## CaCuOS (space group No. 47)
PBE+D4 results
formation energy: -1.2 eV/atom

## YTaCu2Si4 (space group No. 99), (110) in-plane biaxial strain of +2.4%, no out-of-plane cell relaxation
PBEsol results
mean distance to the nearest neighbour: 2.534 Å
shortest distance from Cu to its first shell of neighbours: 2.372 Å
longest distance from Cu to its first shell of neighbours: 2.634 Å